First-principles data

crystal  functional  remark  result
glassy ZrO₂-Ta₂O₅-Nb₂O₅ (19 mol% Ta₂O₅ and 7.6 mol% Nb₂O₅, balance ZrO₂)  r²SCAN+rVV10  a learned potential made the glass  harmonic heat capacity (100 K) 0.156 J/(g K); harmonic heat capacity (150 K) 0.240 J/(g K); harmonic heat capacity (200 K) 0.305 J/(g K); harmonic heat capacity (250 K) 0.354 J/(g K); harmonic heat capacity (300 K) 0.389 J/(g K); harmonic heat capacity (400 K) 0.435 J/(g K)
glassy Ga₂O₃-Ta₂O₅-HfO₂ (30.5 mol% Ga₂O₃ and 25.8 mol% Ta₂O₅, balance HfO₂)  r²SCAN+rVV10  a learned potential made the glass  harmonic heat capacity (100 K) 0.140 J/(g K); harmonic heat capacity (150 K) 0.207 J/(g K); harmonic heat capacity (200 K) 0.258 J/(g K); harmonic heat capacity (250 K) 0.298 J/(g K); harmonic heat capacity (300 K) 0.327 J/(g K); harmonic heat capacity (400 K) 0.366 J/(g K)
glassy Ge₀.₂As₀.₄Se₀.₄  r²SCAN+rVV10  a learned potential made the glass  harmonic heat capacity (500 K) 0.321 J/(g K); harmonic heat capacity (600 K) 0.323 J/(g K)
glassy As₁₁S₁₁Sb₁₇Se₆₁  r²SCAN+rVV10  a learned potential made the glass  harmonic heat capacity (100 K) 0.221 J/(g K); harmonic heat capacity (150 K) 0.260 J/(g K); harmonic heat capacity (200 K) 0.278 J/(g K); harmonic heat capacity (250 K) 0.289 J/(g K); harmonic heat capacity (300 K) 0.294 J/(g K); harmonic heat capacity (400 K) 0.301 J/(g K)
glassy SnO₂-In₂O₃-Ga₂O₃-SiO₂ (23.3 mol% SiO₂, 19.2 mol% In₂O₃ and 17.8 mol% Ga₂O₃, balance SnO₂)  r²SCAN+rVV10  a learned potential made the glass  harmonic heat capacity (100 K) 0.180 J/(g K); harmonic heat capacity (150 K) 0.265 J/(g K); harmonic heat capacity (200 K) 0.333 J/(g K); harmonic heat capacity (250 K) 0.385 J/(g K); harmonic heat capacity (300 K) 0.424 J/(g K); harmonic heat capacity (400 K) 0.477 J/(g K)
glassy Si₀.₆₈Al₀.₃₂OxNy (N/(N+O) = 0.49)  r²SCAN+rVV10  a learned potential made the glass  harmonic heat capacity (100 K) 0.200 J/(g K); harmonic heat capacity (150 K) 0.359 J/(g K); harmonic heat capacity (200 K) 0.502 J/(g K); harmonic heat capacity (250 K) 0.624 J/(g K); harmonic heat capacity (300 K) 0.726 J/(g K); harmonic heat capacity (400 K) 0.877 J/(g K)
glassy Si₀.₈₁Al₀.₁₂Zr₀.₀₇OxNy (N/(N+O) = 0.66)  r²SCAN+rVV10  a learned potential made the glass  harmonic heat capacity (500 K) 0.896 J/(g K); harmonic heat capacity (600 K) 0.957 J/(g K)
glassy Ge₄₈S₄₇Se₅  r²SCAN+rVV10  a learned potential made the glass  harmonic heat capacity (100 K) 0.267 J/(g K); harmonic heat capacity (150 K) 0.342 J/(g K); harmonic heat capacity (200 K) 0.384 J/(g K); harmonic heat capacity (250 K) 0.409 J/(g K); harmonic heat capacity (300 K) 0.423 J/(g K); harmonic heat capacity (400 K) 0.440 J/(g K)
glassy Al₂O₃-TiO₂-La₂O₃ (45 mol% TiO₂ and 7.8 mol% La₂O₃, balance Al₂O₃)  r²SCAN+rVV10  a learned potential made the glass  harmonic heat capacity (100 K) 0.209 J/(g K); harmonic heat capacity (150 K) 0.350 J/(g K); harmonic heat capacity (200 K) 0.471 J/(g K); harmonic heat capacity (250 K) 0.567 J/(g K); harmonic heat capacity (300 K) 0.641 J/(g K); harmonic heat capacity (400 K) 0.740 J/(g K)
amorphous Fe56B24Ta20  DFT-r2SCAN  a learned potential made the glass  harmonic heat capacity (100 K) 0.163 J/(g K); harmonic heat capacity (150 K) 0.225 J/(g K); harmonic heat capacity (200 K) 0.263 J/(g K); harmonic heat capacity (250 K) 0.288 J/(g K); harmonic heat capacity (300 K) 0.304 J/(g K); harmonic heat capacity (400 K) 0.324 J/(g K)
amorphous Fe59B28Mo13  DFT-r2SCAN  a learned potential made the glass  harmonic heat capacity (100 K) 0.206 J/(g K); harmonic heat capacity (150 K) 0.300 J/(g K); harmonic heat capacity (200 K) 0.361 J/(g K); harmonic heat capacity (250 K) 0.401 J/(g K); harmonic heat capacity (300 K) 0.429 J/(g K); harmonic heat capacity (400 K) 0.461 J/(g K)
amorphous Ge14Sb14As8Te64  r²SCAN+rVV10  a learned potential made the glass  harmonic heat capacity (500 K) 0.215 J/(g K); harmonic heat capacity (600 K) 0.216 J/(g K)
amorphous Zr81Sr19 oxide  r²SCAN+rVV10  a learned potential made the glass  harmonic heat capacity (100 K) 0.188 J/(g K); harmonic heat capacity (150 K) 0.286 J/(g K); harmonic heat capacity (200 K) 0.361 J/(g K); harmonic heat capacity (250 K) 0.416 J/(g K); harmonic heat capacity (300 K) 0.455 J/(g K); harmonic heat capacity (400 K) 0.503 J/(g K)
glassy Al₀.₃₉B₀.₃₈Si₀.₂₃OxNy (N/(N+O) = 0.47)  r²SCAN+rVV10  a learned potential made the glass  harmonic heat capacity (100 K) 0.225 J/(g K); harmonic heat capacity (150 K) 0.391 J/(g K); harmonic heat capacity (200 K) 0.543 J/(g K); harmonic heat capacity (250 K) 0.675 J/(g K); harmonic heat capacity (300 K) 0.788 J/(g K); harmonic heat capacity (400 K) 0.958 J/(g K)
melt-quenched amorphous Cu₃₃Zr₆₇  DFT-r2SCAN  a learned potential made the glass  harmonic heat capacity (500 K) 0.299 J/(g K); harmonic heat capacity (600 K) 0.300 J/(g K)
glassy As₂₈Ge₄₂Se₃₀  r²SCAN+rVV10  a learned potential made the glass  harmonic heat capacity (500 K) 0.325 J/(g K); harmonic heat capacity (600 K) 0.327 J/(g K)
glassy Sc₂O₃-Ta₂O₅ (50 mol% Ta₂O₅, balance Sc₂O₃)  r²SCAN+rVV10  a learned potential made the glass  harmonic heat capacity (100 K) 0.149 J/(g K); harmonic heat capacity (150 K) 0.233 J/(g K); harmonic heat capacity (200 K) 0.298 J/(g K); harmonic heat capacity (250 K) 0.347 J/(g K); harmonic heat capacity (300 K) 0.383 J/(g K); harmonic heat capacity (400 K) 0.430 J/(g K)
amorphous Ge5Te89Se6  r²SCAN+rVV10  a learned potential made the glass  harmonic heat capacity (100 K) 0.172 J/(g K); harmonic heat capacity (150 K) 0.188 J/(g K); harmonic heat capacity (200 K) 0.195 J/(g K); harmonic heat capacity (250 K) 0.198 J/(g K); harmonic heat capacity (300 K) 0.200 J/(g K); harmonic heat capacity (400 K) 0.202 J/(g K)
glassy Al₀.₉Mg₀.₁OxNy (N/(N+O) = 0.5)  r²SCAN+rVV10  a learned potential made the glass  harmonic heat capacity (100 K) 0.209 J/(g K); harmonic heat capacity (150 K) 0.385 J/(g K); harmonic heat capacity (200 K) 0.544 J/(g K); harmonic heat capacity (250 K) 0.676 J/(g K); harmonic heat capacity (300 K) 0.781 J/(g K); harmonic heat capacity (400 K) 0.926 J/(g K)
amorphous Zn57Si22Sn21 oxide  r²SCAN+rVV10  a learned potential made the glass  harmonic heat capacity (100 K) 0.216 J/(g K); harmonic heat capacity (150 K) 0.312 J/(g K); harmonic heat capacity (200 K) 0.387 J/(g K); harmonic heat capacity (250 K) 0.444 J/(g K); harmonic heat capacity (300 K) 0.487 J/(g K); harmonic heat capacity (400 K) 0.545 J/(g K)
glassy Al₀.₅₈Si₀.₃₅Ba₀.₀₇OxNy (N/(N+O) = 0.4)  r²SCAN+rVV10  a learned potential made the glass  harmonic heat capacity (500 K) 0.863 J/(g K); harmonic heat capacity (600 K) 0.914 J/(g K)
glassy Al₂O₃-Nb₂O₅-MgO-HfO₂ (27.3 mol% MgO, 22.7 mol% Nb₂O₅ and 21.2 mol% HfO₂, balance Al₂O₃)  r²SCAN+rVV10  a learned potential made the glass  harmonic heat capacity (500 K) 0.623 J/(g K); harmonic heat capacity (600 K) 0.650 J/(g K)
glassy In₂O₃-SiO₂-Ga₂O₃-SnO₂ (29.9 mol% In₂O₃, 19 mol% SnO₂ and 16.1 mol% Ga₂O₃, balance SiO₂)  r²SCAN+rVV10  a learned potential made the glass  harmonic heat capacity (100 K) 0.185 J/(g K); harmonic heat capacity (150 K) 0.271 J/(g K); harmonic heat capacity (200 K) 0.338 J/(g K); harmonic heat capacity (250 K) 0.391 J/(g K); harmonic heat capacity (300 K) 0.431 J/(g K); harmonic heat capacity (400 K) 0.486 J/(g K)
glassy In₁₅Se₇₇Te₈  r²SCAN+rVV10  a learned potential made the glass  harmonic heat capacity (500 K) 0.279 J/(g K); harmonic heat capacity (600 K) 0.280 J/(g K)